| Crystal | System | Theory | Remark | In 1s binding energy shift without final-state effects, relative to the In average in the defect-free film [eV] | In 1s binding energy shift without final-state effects, relative to the same atom in the absence of the defect [eV] |
|---|---|---|---|---|---|
| a-InGaZnO4 | In atom (bonded to 5 O; to 6 O without the defect; 2.27 Å from the defect) at an O vacancy (charge 0; the missing O was bonded to 3 In and 1 Zn; nearest metals Zn at 1.6 Å, In at 2.0 Å, In at 2.3 Å, In at 2.5 Å and Zn at 3.0 Å) | DFT-r2SCAN | not checked against measurements; a learned potential made the glass; with the core hole its sign may differ | 0.39 | 0.43 |
| a-In2O3 | In atom (neighbours O at 2.09, 2.12, 2.14, 2.22, 2.33 and 2.34 Å; nearest metal In at 3.37 Å; 2.57 Å from the defect) at interstitial H (charge +1; as a hydroxyl; nearest metals In at 2.5 Å, In at 2.6 Å, In at 2.7 Å, In at 2.8 Å and In at 3.0 Å) | DFT-r2SCAN | not checked against measurements; a learned potential made the glass; without the cell's charged background, about 0.2 eV higher per unit of positive charge; with the core hole its sign may differ | -0.04 | 0.31 |